## dimerized Si(100) (2×1) with a monolayer of Cl, one on each dimer atom, surface Si atom (bonded to 3 Si, and to N of the adsorbate; 1.7 Å below the adsorbate-free surface's top heavy atom) beside reacted Zr(NMe2)4 (split into C6H18ClN3Zr (with Cl from the slab, with no bond to the surface) and C2H6N (on Si)), adsorbate coverage of 0.85 per nm²
r2SCAN+rVV10 results
remark: other products may be lower
shortest bond length Si-Si: 2.39 Å
longest bond length Si-Si: 2.45 Å
bond length Si-N (to the adsorbate): 1.82 Å